Calculated properties

Task: estimate the r²SCAN result for an In atom (bonded to 5 O at 2.05 to 2.24 Å) in a-InGaZnO4 (low density, 5.24 g/cc) (sample 8, generated by quenching, no defect introduced) (remark: such values missed their lab check, which had only other elements; a learned potential made the glass).
Answer: ¹¹⁵In nuclear quadrupole coupling constant (C_Q) 141 MHz and electric-field-gradient (EFG) asymmetry η 0.75

Task: estimate the LAK on r2SCAN geometries result for an In atom (bonded to 7 O at 2.03 to 2.64 Å) in amorphous indium gallium oxide with an atomic In:Ga ratio of 3:1 (sample 2, generated by quenching, no defect introduced) (remark: such values missed their lab check, which had only other elements; a learned potential made the glass).
Answer: ¹¹⁵In nuclear quadrupole coupling constant (C_Q) -294 MHz

Task: estimate the LAK on r2SCAN geometries result for an In atom (bonded to 5 O; 3.06 Å from the defect) at an O vacancy holding two H (charge +2; as one H on metal and a hydroxyl; the missing O was bonded to 3 In and 1 Ga; nearest metals In at 2.2 Å, In at 2.2 Å, In at 2.3 Å, Ga at 2.4 Å and In at 3.1 Å) in amorphous 4:1:1 indium-gallium-zinc oxide (remark: such values missed their lab check, which had only other elements; a learned potential made the glass).
Answer: ¹¹⁵In nuclear quadrupole coupling constant (C_Q) 156 MHz

Q: What does r²SCAN give for an In atom (bonded to 5 O; 3.22 Å from the defect) at an O vacancy holding one H (charge -1; as H on metal; the missing O was bonded to 2 In and 1 Zn; nearest metals In at 1.6 Å, In at 2.1 Å, In at 2.2 Å, Zn at 2.6 Å and Zn at 3.1 Å) in amorphous In-Ga-Zn oxide (In:Ga:Zn = 3:1:1) (remark: such values missed their lab check, which had only other elements; a learned potential made the glass; it may ionize in a larger cell; metals trap two of the electrons, and in HSE06 such forms are almost never as stable as charge +1)?
A: The ¹¹⁵In nuclear quadrupole coupling constant (C_Q) is -318 MHz and the electric-field-gradient (EFG) asymmetry η is 0.54.